Calculated properties

formula	space group	case	theory	remark	result
Ge(100)-(2×1) with OH-Ge-Ge-H dimers, all oriented the same way along the row	-	reaction O-H* + Ti(NMe2)4 → O-Ti(NMe2)3* + HNMe2 (first ligand exchange), 1.28 nm² cell	rev-vdW-DF2//r²SCAN+rVV10	not checked against measurements	pre-reaction adsorption energy, negative when bound -0.90 eV; energy of reaction between isolated reactants and isolated products -1.30 eV; product-complex energy relative to the separated reactants (products adsorbed, not yet desorbed) -1.36 eV; energy needed to release the adsorbed product into the gas phase 0.07 eV
Ge/Sn co-substituted Pca2₁ ZrO2 (Ge on 3.12% of cation sites, Sn on 3.12% of cation sites)	-	stress-free, one quasi-random Zr30GeSnO64 cell, uniform polarization reversal through the tetragonal structure	DFT-PBEsol	the same calculation in r2SCAN+rVV10 missed its lab check; real films switch at far lower fields	intrinsic coercive field from max. dE/dP along the path, forward switching 7.6 MV/cm; E_c,int from the path's maximum slope, backward direction 8.4 MV/cm
HfO2/SiO2 on (001) Si0.75Ge0.25 coherently strained to silicon	-	Si atom (bonded to 2 O at 1.61 to 1.89 Å, 1 S at 2.06 Å and 1 Si at 2.35 Å; bonded to the added S; at the Si0.75Ge0.25/SiO2 interface at the channel's upper face) at a Si dangling bond (backed by one Ge, one O and one Si) with added S (charge +1; at the Si0.75Ge0.25/SiO2 interface at the channel's upper face) in a stack	r²SCAN ΔSCF on HSE06 geometries	atoms' shifts narrowly missed their lab check; one small model of the interface; the alloy is an ordered stand-in; the defect has rebonded away from its first site; the frozen core made Si's shifts 12% too large in test molecules	Si 2p binding energy shift referenced to the average in the interior of defect-free Si0.75Ge0.25 2.78 eV
CH2CHC* + O* → CHCHC* + OH* on Pt(111)	-	-	RPBE//rev-vdW-DF2	-	activation energy relative to the separately adsorbed reactants 1.43 eV
cubic scandia	-	lithium incorporated on the scandium sublattice, on the 8a site with 6 O neighbours at a mean 2.12 Å	DD-RSH-CAM	a further charge may be stable	most positive stable charge 3 e; lowest thermodynamically stable charge state -2 e
amorphous-phase Ga2O3	-	O atom (bonded to 3 Ga; 3.45 Å from the defect) (the higher in coupling of 2 such) at an O vacancy with one H 2.4 Å away (charge -1; as H on metal; the missing O was bonded to 4 Ga; the metals nearest to the vacant site are Ga at 1.2 Å, Ga at 1.5 Å, Ga at 3.2 Å, Ga at 3.4 Å and Ga at 3.4 Å)	LAK on r²SCAN geometries	such values missed their lab check; a learned potential made the glass; metals trap two of the electrons	¹⁷O quadrupolar coupling constant C_Q 4.54 MHz
otherwise uncovered (110) surface of InAs	-	reaction SiH3* → SiH2* + H* (decomposition of an adsorbed fragment; the group's H moves to a surface In atom that is two bonds from its site, and its Si atom bonds to a surface As atom that is bonded to its site) at two bonded surface atoms (In-SiH3 and As-H), 1.57 nm² cell	RPBE//r²SCAN+rVV10	not checked against measurements	ΔE_rxn 1.00 eV; reaction energy to the product, at the best site found 0.79 eV
HZO	Pc	carbon incorporated on the oxygen sublattice next to silicon incorporated on the hafnium sublattice, polar orthorhombic phase, Hf and Zr in alternate (001) planes, charge +1, spin 1/2, on the O site with 2 Hf and 1 Zr at a mean 2.11 Å, about C1 symmetry, nucleus: Hf with 7 O at 2.09 to 2.24 Å, 3.11 Å from the atom with the most spin	PBEsol on HSE06 geometries	-	spin density integrated over the atom's Voronoi cell 0.010 electrons
interstitial H near the interface of nitrided SiO2 on 4H-SiC(11-20)	-	2.3 Å into the amorphous SiO2 from interface 1, bonded to 1 N at charge +1, bonded to 1 Si at charge -1	HISS	one site in one model; its depth differs with its charge; the same calculation in HSE06 missed its lab check	effective U for charge state 0 -2.25 eV
reaction Cu(dmap)2* → Cu(CH3N(CH2)CH2CH(CH3)O)(dmap)* + H* on Al/Cu-terminated θ-CuAl2(101)	-	dmap: 1-dimethylamino-2-propoxide	harmonic transition-state theory on r²SCAN+rVV10//rev-vdW-DF2	the same calculation in rev-vdW-DF2 missed its lab check on barriers; it probably has a faster way to split	log10 of the reaction probability per gas-surface collision at 300 °C 0.0
RhAl	Pm-3m	He trapped at a vacancy of Rh	DFT-r2SCAN	not checked against measurements	common logarithm of the vacancy content per matrix atom that puts half of the He in He–vacancy complexes at 100 °C -53.2; common logarithm of the vacancy content per matrix atom that puts half of the He in He–vacancy complexes at 400 °C -29.1; common logarithm of the vacancy content per matrix atom that puts half of the He in He–vacancy complexes at 800 °C -18.0
gas-phase adduct of SiCl(CH3)2(OH) with H2O preceding protonolysis to SiCl(CH3)(OH)2 and CH4	-	singlet	ωB97X-D3(BJ)	-	ΔS(298 K, 1 bar) relative to separated reactants -128.3 J/(mol K); Hirshfeld charge of the first reactant fragment -0.06 e